Computed values

Task: estimate the DFT-PBEsol result for YGaAlN₃ in P2₁.
Answer: mean interatomic distance between yttrium and its 4 nearest neighbouring atoms 2.288 Å